First-principles data

Pd8AgZn2 [C2/m, monoclinic], (100)-oriented surface, 19.6 Å thick
functional: LDA
WF: 4.84 eV

SrMg2AuGa [I4mm, tetragonal], (100)-oriented surface, 8.9 Å thick
functional: HSE06
WF: 3.36 eV

La5NiTe2 [Pbam, orthorhombic], (010)-oriented surface, 12.5 Å thick
functional: PBEsol
WF: 2.85 eV

Sr2PdAg [Fm-3m, cubic], (110)-oriented surface, 5.3 Å thick
functional: rev-vdW-DF2
remark: doubtful
WF: 2.49 eV

WRu4Al3 [I4/mmm, tetragonal], (100)-oriented surface, 8.5 Å thick
functional: PBEsol
WF: 4.95 eV

Ti4IrRh [P4/mmm], (101) surface, 5.8 Å film
functional: HSE06
WF: 3.27 eV

VCr2Mn [I4/mmm, tetragonal], (100)-oriented surface, 8.0 Å thick
functional: PBEsol
WF: 4.91 eV

VW2GeSi5 [Fmm2, orthorhombic], (010)-oriented surface, 20.4 Å thick
functional: SG4
WF: 4.30 eV

NbCuAl [I4mm], (100) surface, 8.6 Å film
functional: HSE06
WF: 3.76 eV

RbMo3Se3 [P63/m, hexagonal], (10-10)-oriented surface, 8.0 Å thick
functional: r2SCAN+D3(BJ)
WF: 2.89 eV

Nb3W2Mo2 [R-3m], (10-11) surface, 11.5 Å film
functional: HSE06
WF: 4.07 eV

IrTe5 [C2/m, monoclinic], (010)-oriented surface, 6.1 Å thick
functional: LDA
WF: 4.92 eV